Calculated properties

Task: estimate the LAK on r2SCAN geometries result for an O atom (neighbours Ga at 1.83 Å (which has 4 O), Zn at 2.04 Å (4 O), Zn at 2.11 Å (4 O), In at 2.33 Å (6 O); 2.58 Å from the defect) at interstitial H (charge 0; as H on metal; nearest metals Zn at 1.7 Å, Zn at 2.7 Å, Zn at 2.8 Å, Ga at 2.9 Å and Zn at 3.0 Å) in amorphous InGaZnO4 (remark: a learned potential made the glass; this form is never the stable one in HSE06).
Answer: isotropic ¹⁷O hyperfine constant a_iso -26.2 MHz, ¹⁷O hyperfine tensor eigenvalue closest to zero -15.4 MHz, intermediate-magnitude principal value of the ¹⁷O hyperfine tensor -15.7 MHz and largest-magnitude principal value of the ¹⁷O hyperfine tensor -47.7 MHz